Computed values

Task: estimate the DFT-PBEsol result for the Hf-Fe-Cu compound HfFeCu4 [F-43m, cubic].
Answer: crystallographic density Dx 10.52 g/cm3, mean nearest-neighbor separation 2.517 Å, cell parameter a 6.757 Å and Cu-site bond length averaged over the 6 nearest neighbours 2.389 Å

Task: estimate the DFT-r2SCAN result for ordered As2S0.5Se2.5 [C2/m, monoclinic].
Answer: crystallographic density Dx 4.964 g/cm3, mean nearest-neighbor separation 2.463 Å, cell parameter a 17.42 Å, cell length b 3.779 Å, c-axis length 7.509 Å and β (conventional cell) 100.4 degrees

Task: estimate the r2SCAN+rVV10 result for GaBSb2 [Aem2, orthorhombic].
Answer: crystallographic density Dx 6.300 g/cm3, mean nearest-neighbor separation 2.368 Å, cell parameter a 9.843 Å, cell length b 5.384 Å, c-axis length 6.447 Å and average Sb-site bond length (first coordination sphere) 2.291 Å

Q: What does DFT-PBEsol give for Ti3NbCu2 [P4/mmm]?
A: The crystallographic density Dx is 6.744 g/cm3, the mean nearest-neighbor separation is 2.673 Å, the cell parameter a is 3.153 Å, the c-axis length is 9.008 Å and the Cu-site bond length averaged over the 13 nearest neighbours is 2.824 Å.

Q: What does DFT-PBEsol give for the scandium sulfide Sc3S4 [I-43d, cubic]?
A: The crystallographic density Dx is 3.685 g/cm3, the mean nearest-neighbor separation is 2.573 Å, the cell parameter a is 7.799 Å and the Sc-site bond length averaged over the 8 nearest neighbours is 2.704 Å.

Q: What does DFT-r2SCAN give for Ta3C [Cmcm]?
A: The crystallographic density Dx is 15.96 g/cm3, the mean nearest-neighbor separation is 2.390 Å, the cell parameter a is 3.238 Å, the cell length b is 9.414 Å, the c-axis length is 7.577 Å and the average Ta-site bond length (first coordination sphere) is 2.773 Å.

Q: What does DFT-PBEsol give for Sc3CuSiSe7 [P6_3, hexagonal]?
A: The crystallographic density Dx is 5.308 g/cm3, the mean nearest-neighbor separation is 2.395 Å, the cell parameter a is 9.727 Å, the c-axis length is 5.951 Å and the Sc-site bond length averaged over the 9 nearest neighbours is 2.930 Å.

Task: estimate the DFT-r2SCAN result for the Sc-Ta-Nb compound ScTa6Nb2 [P-3m1, trigonal].
Answer: crystallographic density Dx 13.07 g/cm3, mean nearest-neighbor separation 2.812 Å, cell parameter a 4.704 Å, c-axis length 8.726 Å and Sc-site bond length averaged over the 8 nearest neighbours 2.955 Å

Task: estimate the DFT-HSE06 result for the strontium uranium cadmium oxide Sr2UCdO6 [Fm-3m, cubic].
Answer: crystallographic density Dx 6.678 g/cm3, mean nearest-neighbor separation 2.255 Å, cell parameter a 8.519 Å and Sr-site bond length averaged over the 12 nearest neighbours 3.013 Å

Q: What does DFT-r2SCAN give for the nickel selenide Ni3Se2 [Cmcm, orthorhombic]?
A: The crystallographic density Dx is 8.059 g/cm3, the mean nearest-neighbor separation is 2.402 Å, the cell parameter a is 3.428 Å, the cell length b is 11.49 Å, the c-axis length is 6.989 Å and the average Se-site bond length (first coordination sphere) is 2.468 Å.
In the lab, Ni3Se2 (rhombohedral, R32) shows a density of 7.2 g/cm³ (pycnometer).

Q: What does DFT-r2SCAN give for the tin hafnium lead oxide Sn2HfPbO6 [P4mm, tetragonal]?
A: The crystallographic density Dx is 8.580 g/cm3, the mean nearest-neighbor separation is 2.124 Å, the cell parameter a is 4.103 Å, the c-axis length is 8.268 Å and the Hf-site bond length averaged over the 5 nearest neighbours is 2.051 Å.

Q: What does r2SCAN+D3(BJ) give for C6F6 [P2_1/c, monoclinic]?
A: The crystallographic density Dx is 2.151 g/cm3, the mean nearest-neighbor separation is 1.327 Å, the cell parameter a is 6.384 Å, the c-axis length is 13.75 Å, the β (conventional cell) is 115.1 degrees and the average F-site bond length (first coordination sphere) is 1.327 Å.
When C6F6 (phase not stated) is measured, the density is 2.7 g/cm³.

Q: What does DFT-r2SCAN give for the lanthanum sodium sulfide LaNa3S3 [R-3, rhombohedral]?
A: The crystallographic density Dx is 2.812 g/cm3, the mean nearest-neighbor separation is 2.736 Å, the cell parameter a is 7.770 Å, the c-axis length is 20.60 Å and the S-site bond length averaged over the 6 nearest neighbours is 2.829 Å.

Q: What does DFT-PBEsol give for CrFe2Ru [P4mm] (remark: not the ground state)?
A: The crystallographic density Dx is 9.384 g/cm3, the mean nearest-neighbor separation is 2.436 Å, the cell parameter a is 2.857 Å, the c-axis length is 5.739 Å and the minimum nearest-neighbour distance for Ru is 2.505 Å.

Q: What does DFT-r2SCAN give for the Li-Zr-Pd-In compound LiZrPdIn [P-43m, cubic]?
A: The crystallographic density Dx is 7.530 g/cm3, the mean nearest-neighbor separation is 2.764 Å, the cell parameter a is 6.556 Å and the In-site bond length averaged over the 8 nearest neighbours is 2.840 Å.

Q: What does r2SCAN+D3(BJ) give for HSbSe2 [C2/m, monoclinic]?
A: The crystallographic density Dx is 4.975 g/cm3, the mean nearest-neighbor separation is 2.019 Å, the cell parameter a is 15.16 Å, the cell length b is 4.046 Å, the c-axis length is 6.163 Å and the β (conventional cell) is 97.46 degrees.

Task: estimate the DFT-PBEsol result for the samarium rhodium phosphide SmRhP [I4_1md, tetragonal].
Answer: crystallographic density Dx 8.311 g/cm3, mean nearest-neighbor separation 2.566 Å, cell parameter a 4.041 Å, c-axis length 13.91 Å and Sm-site bond length averaged over the 12 nearest neighbours 3.081 Å

Q: What does DFT-HSE06 give for MgZnAl4Se8 [R3m]?
A: The crystallographic density Dx is 4.500 g/cm3, the mean nearest-neighbor separation is 2.490 Å, the cell parameter a is 7.561 Å, the c-axis length is 18.54 Å and the average Al-site bond length (first coordination sphere) is 2.550 Å.

Task: estimate the DFT-HSE06 result for Cu2MgGeS2Se2 [C2, monoclinic].
Answer: crystallographic density Dx 4.390 g/cm3, mean nearest-neighbor separation 2.320 Å, cell parameter a 12.12 Å, cell length b 5.582 Å, c-axis length 5.595 Å and β (conventional cell) 116.9 degrees

Task: estimate the DFT-r2SCAN result for NbMo2SiC4 [P3m1, trigonal] (P3m1 order with 10% unlike pairs).
Answer: crystallographic density Dx 5.977 g/cm3, mean nearest-neighbor separation 1.976 Å and cell parameter a 3.215 Å

Task: estimate the DFT-HSE06 result for CsBrF2 [P63/mmc].
Answer: crystallographic density Dx 3.233 g/cm3, mean nearest-neighbor separation 2.232 Å, cell parameter a 4.906 Å, c-axis length 12.36 Å and Br-site bond length averaged over the 2 nearest neighbours 1.959 Å

Task: estimate the DFT-r2SCAN result for Ba2MgRhO6 [Fm-3m] (remark: not the ground state).
Answer: crystallographic density Dx 6.316 g/cm3, mean nearest-neighbor separation 2.137 Å, cell parameter a 8.060 Å and Ba-site bond length averaged over the 12 nearest neighbours 2.851 Å

Task: estimate the r2SCAN+rVV10 result for the cadmium phosphide CdP2 [R3m, rhombohedral].
Answer: crystallographic density Dx 4.473 g/cm3, mean nearest-neighbor separation 2.546 Å, cell parameter a 3.191 Å, c-axis length 22.02 Å and Cd-site bond length averaged over the 12 nearest neighbours 3.377 Å
Measurements on CdP2 (α, Pna21) find a density of 4.18 g/cm³ (single crystal, X-ray).

Q: What does DFT-r2SCAN give for the strontium nickel platinum silicide Sr2NiPt3Si4 [P-4m2, tetragonal]?
A: The crystallographic density Dx is 8.643 g/cm3, the mean nearest-neighbor separation is 2.607 Å, the cell parameter a is 4.256 Å, the c-axis length is 9.879 Å and the Ni-site bond length averaged over the 4 nearest neighbours is 2.433 Å.